Computed values

As1 Sb2 (P-3m1, no. 164), (01-12) facet | r²SCAN+rVV10 | work function 4.35 eV
Ag2 Cd1 Ge1 Te4 (Pc, no. 7) | HSE06 | theoretical band gap 0.92 eV
Al4 Mn4 Si3 (I4/mmm, no. 139) | r2SCAN | shear modulus 123 GPa | Young's modulus 291 GPa
Ba1 Co2 Mn2 O8 (C2/m, no. 12) | r²SCAN+U | bulk modulus 99 GPa
Ta3AuAl2C (Fd-3m) | r2SCAN | magnetic moment 0.00 μB per atom
In14 O15 (Cm, no. 8) | r2SCAN | theoretical band gap 1.32 eV
ordered Ta<sub>1.5</sub>Nb<sub>0.5</sub>O<sub>3</sub>F<sub>3</sub> (Pm, no. 6) | r2SCAN | density 5.62 g/cm³ | cohesive energy 6.50 eV/atom | states at Fermi level 0.288 per eV per atom
Y2MgAu6 (I4/mmm), (112) surface | r2SCAN | work function 3.63 eV
Rb1 Rh5 S8 (C2/m, no. 12), temperature: 600, bands: hse06, carriers: holes, doping: 19 | perturbation theory (r²SCAN) | electronic permittivity, as AMSET was given it 14.8
O6 Te2 Ti1 (P2<sub>1</sub>/c, no. 14), (010) facet | r²SCAN+rVV10 | surface energy 0.82 J/m²
sodium cuprate(III) (Cmcm, no. 63), (021) facet | r²SCAN+U | surface energy 0.50 J/m²
β-tricalcium dinitride | r2SCAN | density 2.72 g/cm³ | energy above competing phases 17 meV/atom | cohesive energy 4.10 eV/atom; vs expt.: Ca3N2 (γ): density 2.63 g/cm³ (X-ray)
Cu1 Li3 S8 (R-3, no. 148) | r2SCAN | density 2.70 g/cm³ | energy above competing phases 132 meV/atom | cohesive energy 3.16 eV/atom | states at Fermi level 0.57 per eV per atom
Hf1 Nb1 O6 Sr2 (P2<sub>1</sub>/c, no. 14) | r²SCAN+rVV10 | plasma frequency along a 1.25 eV | plasma frequency along b 1.62 eV | plasma frequency along c 1.42 eV | highest plasma frequency of any direction 1.62 eV
calcite-type gallium orthoborate, temperature: 300, grain: 20 | Boltzmann equation in PBEsol | mean lattice thermal conductivity at 300 K by the Boltzmann equation in PBEsol 16.05 W/(m K) | lattice thermal conductivity in its worst direction at 300 K by the Boltzmann equation in PBEsol 15.83 W/(m K) | ratio of the best direction's lattice thermal conductivity to the worst's at 300 K by the Boltzmann equation in PBEsol 1.04 | mean width of the phonons, as a share of their frequency, at 300 K by the Boltzmann equation in PBEsol 1.16 % | share of the lattice thermal conductivity that is tunnelling between modes at 300 K by the Boltzmann equation in PBEsol 2.24 % | mean lattice thermal conductivity in grains of 20 nm at 300 K by the Boltzmann equation in PBEsol 6.50 W/(m K)
beryllium molybdate (P-43m, no. 215) | r2SCAN | formation energy -2.24 eV per atom
Mg6 Mn1 S8 (Fm-3m, no. 225) | r2SCAN | bulk modulus 71 GPa
O8 Pt1 Sn3 (Cmmm, no. 65) | HSE06 | magnetic moment 0.00 μB per atom
Fe1 Mn1 Si1 Ti1 (F-43m, no. 216) | PBEsol | phonon-limited resistivity at 300 K along the best direction 25.87 μΩ cm
Hf1 La2 Mn1 O6 (P2<sub>1</sub>/c, no. 14) | r²SCAN+U | theoretical band gap 3.33 eV
Co1 Te4 Zn3 (P-43m, no. 215) | r²SCAN+rVV10 | formation energy -0.38 eV per atom
Hf3 Nb1 Ni2 (Fd-3m, no. 227) | r2SCAN | theoretical band gap 0.00 eV
α-lithium aluminium oxide | r2SCAN (remark: without LO-TO splitting) | highest zone-center phonon 734 cm⁻¹
sulvanite-type copper tantalum selenide (P-43m, no. 215), (100) facet | r²SCAN+rVV10 (remark: may be polar) | surface energy 0.78 J/m²